DFT results

We ran RPBE on rescaled r²SCAN geometries on an extra O atom in amorphous W4N (mean over cells, without zero-point energy) (remark: not checked against measurements; the glass itself settled at a site, which makes this unsure; a most stable site has a host atom moved to another place, and a lower one may have been missed; for H in metallic glasses such barriers are mostly above the measured ones; a learned potential made the glass) and found that its activation barrier for diffusion is 2.04 eV.
When an excess nitrogen atom in a-Ta4N5 (not ZPE-corrected, mean across cells) is calculated with DFT-r2SCAN (remark: not checked against measurements; the glass itself settled at a site, which makes this unsure; a most stable site has a host atom moved to another place, and a lower one may have been missed; an unconverged hop may be higher; exchange with the host's own atoms wasn't searched, and may be easier; for H in metallic glasses such barriers are mostly above the measured ones; a learned potential made the glass), the activation barrier for diffusion is 3.82 eV.